La$_3$CoGa$_3$Si$_2$ (space group P-62m) by DFT-r2SCAN → Fermi-level DOS projected onto La 5d orbitals (per eV per La atom) 0.44, Fermi-level DOS projected onto La 4f orbitals (per eV per La atom) 0.038, Fermi-level DOS projected onto Co 3d orbitals (per eV per Co atom) 0.42, Fermi-level DOS projected onto Ga 4s orbitals (per eV per Ga atom) 0.014, Fermi-level DOS projected onto Ga 4p orbitals (per eV per Ga atom) 0.12, Fermi-level DOS projected onto Si 3p orbitals (per eV per Si atom) 0.084
C12H10N2O (space group Pc) by r2SCAN+rVV10 → bulk modulus B$_0$ 12 GPa